Computed values

| compound | system | method | minimum In-S distance between adsorbate In and surface S [angstrom] | largest change in In-C bond length on adsorption [angstrom] |
|---|---|---|---|---|
| InMe3 adsorbed on zinc-blende ZnS(110), with one H2S for each top Zn, a third of them split into SH and H | coverage 0.82 per nm², intact | r2SCAN+rVV10 | 2.77 | 0.042 |